First-principles data

With DFT-r2SCAN, we obtain for a Si dangling bond back-bonded to three C atoms near the interface of SiO2 on the polar (0001) and (000-1) faces of 4H-SiC (0.8 Å into the 4H-SiC from interface 1, the Si face, (0001), of 4H-SiC against SiO2, total charge 0, reaction: Si-H + H2O → Si-OH + H2) (remark: one path at one site in one model; not checked against measurements) an initial-state energy EIS referenced to the isolated neutral passivated dangling bond and H2O(g) of -0.41 eV, a transition-state energy ETS referenced to the isolated neutral passivated dangling bond and H2O(g) of 1.51 eV and an EFS relative to isolated neutral passivated site + H2O(g) of -0.49 eV.

With ωB97M-V//ωB97X-D3(BJ), we obtain for the gas-phase dissociative electron attachment e⁻ + SbH2(OEt) → SbH(OEt) + H⁻ (remark: not checked against measurements) a thermodynamic threshold energy at 0 K of 1.97 eV.

With r2SCAN+rVV10, we obtain for the reaction Hf(MeCp)2Me(OMe) → Hf(MeCp)2(OMe)* + Me* (Hf(MeCp)2Me(OMe) = methoxo(methyl)bis(methylcyclopentadienyl)hafnium) at a full inhibitor layer of butanethiol (bound by BuSH → C4H9S* + ½ H2; 6.1 per nm²) on pristine Cu(111) (1.48 nm² cell) (remark: not checked against measurements; a product has no bond to the surface, and might desorb; a surface atom is drawn up, over an unknown barrier) a ΔE, separated reactants → adsorbed products of 2.42 eV.

With r2SCAN+rVV10//rev-vdW-DF2, we obtain for the dissociation of adsorbed NH2N into adsorbed NH2 and adsorbed N on the N-terminated (10-11) surface of ε-TaN (remark: not checked against measurements) a ΔrE for separately adsorbed species of -2.32 eV.